crystal  space group  system  theory  remark  result
hexagonal Ni7Sn(30-31) surface  P-6m2  -  DFT (r2SCAN)  -  surface energy γ 1.8 J/m²
WC-type NbN  -  -  r2SCAN+rVV10  -  magnetic moment 0.0 μB per atom
triclinic NiGa7Si8O28  P1  -  PBE0  -  V/N 11 Å^3/atom
Ag2NiMnO4  P2/m  -  r2SCAN+U  -  rigidity modulus 44 GPa; elastic modulus 121 GPa
La3Pt4Zn4  Immm  -  DFT (r2SCAN)  -  V/N 20 Å^3/atom
pyrochlore Sm2Sn2O7  -  neutral missing O atom, O-rich  hybrid DFT (HSE06)  -  ΔEf 4.3 eV
monoclinic Sc3SiSe2  C2/c  -  DFT (r2SCAN)  -  E_form -1.5 eV/atom
orthorhombic CaC2O4  Pmna  -  DD-r2SCANH  -  bandgap difference (lowest direct − fundamental, DD-r2SCANH) 0.07 eV
rhombohedral MgZrO3  R3c  H at an interstitial site  DFT (r2SCAN)  -  binding energy of a single interstitial H atom -2.68 eV; effective volume of one added hydrogen atom 2.0 Å3; M_tot(host cell + one H atom) − M_tot(host cell) 1 Bohr magnetons
orthorhombic Sc2SeS2  Fddd  -  the Wannier-Mott model (on r2SCAN's masses and permittivity)  by the Wannier-Mott model  calculated exciton binding energy Eb accounted for in the optical band gap 0.05 eV
tetragonal Pt4SeS3  P-4m2  -  r2SCAN+rVV10  -  E_form -0.5 eV/atom
Fe5Sn  C2/m  (40-1) surface  DFT (r2SCAN)  -  electron work function 4.1 eV
cubic V4SiSe4S4  F-43m  neutral missing Se atom  r2SCAN+rVV10  -  vacancy-induced change in total magnetic moment 0.00 Bohr magnetons
Bi3SeCl7  P3m1  -  vdW-DF-cx  -  magnetic moment 0.0 μB per atom
half-Heusler TiNiSn  -  missing Ni atom  the study of a defect in HSE06 (with r2SCAN's lattice and size correction)  -  EC − ED (HSE06) 0.45 eV; deepest defect level from the nearest band edge (HSE06) 0.15 eV
rhombohedral Bi3SbSe6  R3m  -  r2SCAN+rVV10  -  E_form -0.4 eV/atom